Calculated properties

r²SCAN predicts that the (100) surface plane of LaPtGa3 [I4mm] (thickness t = 6.5 Å) has a mean density of states in a window of roughly ±0.2 eV centred on EF of 0.627 states/eV per atom. HSE predicts that the (100) surface plane of Ti6CN2O3 [C2/m] (thickness t = 19.1 Å) has a mean density of states in a window of roughly ±0.2 eV centred on EF of 0.361 states/eV per atom.